CoGe3Ni3Zr2 (Amm2), +1% biaxial strain in the (001) plane / PET-OMat-S (machine-learned potential) / cell volume per atom: 15 Å^3/atom
CCl4 (I-42m) / GW (G0W0 from HSE06) / absorption edge at α = 10 μm⁻¹: 10.03 eV / spectral reflectance at 589 nm: 5.092 % / refractive index at 589 nm: 1.583 / 589 nm extinction coefficient: 0.000 / refractive index at 193 nm: 1.688 / 193 nm extinction coefficient: 0.000